Calculated properties

Task: estimate the PBEsol-1/2 on O 2p and S 3p result for CaZnOS (P63mc) (shells: O 2p S 3p).
Answer: difference between the direct and fundamental band gaps (PBEsol-1/2 on O 2p and S 3p) 0.00 eV